{"formula": "ordered Cd0.75Hg0.25Se0.25S0.75", "sg": "No. 1", "xc": "MACE-MPA-0 (machine-learned potential)", "compression modulus [GPa]": 47}
{"formula": "Ni3CuS4", "sg": "No. 215", "xc": "PBEsol", "compression modulus [GPa]": 54}
{"formula": "Ti8Co3Ag", "sg": "P4/mmm", "xc": "PET-OMat-S (machine-learned potential)", "compression modulus [GPa]": 130}
{"formula": "Cd3Au2Y3", "sg": "No. 189", "xc": "PET-OMat-S (machine-learned potential)", "compression modulus [GPa]": 64}
{"formula": "ScAgSe2", "sg": "No. 156", "xc": "PET-MAD-S 1.6 (machine-learned potential)", "compression modulus [GPa]": 62}
{"formula": "Bi2O2Te (bismuth oxytelluride)", "sg": "No. 139", "xc": "r2SCAN", "compression modulus [GPa]": 80}
{"formula": "BaAu2", "sg": "Cmmm", "xc": "r2SCAN", "compression modulus [GPa]": 51}
{"formula": "Mg2Hg2Zn3CuS8", "sg": "Pm", "xc": "PET-OMAD-S (machine-learned potential)", "compression modulus [GPa]": 65}
{"formula": "Li2SiTeO6", "sg": "No. 146", "xc": "PBE0+SOC", "compression modulus [GPa]": 94}
{"formula": "InCoS2", "sg": "R-3m", "case": "on the lattice of AuCoS2", "xc": "PBEsol", "compression modulus [GPa]": 140}
{"formula": "In2Sc2P3F3", "sg": "No. 5", "xc": "PET-MAD-S 1.6 (machine-learned potential)", "compression modulus [GPa]": 52}
{"formula": "SnIr7", "sg": "No. 225", "xc": "rev-vdW-DF2", "compression modulus [GPa]": 312}